Simulation summary

| Crystal | Symmetry | System | Functional | Result |
|---|---|---|---|---|
| Ga8Te5S3 | Pm, #6 | - | r²SCAN+D3(BJ) | average volume per atom 27.2 A^3/atom |
| Zn2Cl3Br | Pmm2, #25 | substitutional Se impurity at the Cl site (site 3 of 3), 1 in 12 | rVV10 | net spin magnetic moment per cell 1 Bohr magnetons; highest spin magnetic moment among all atomic sites 0.512 Bohr magnetons |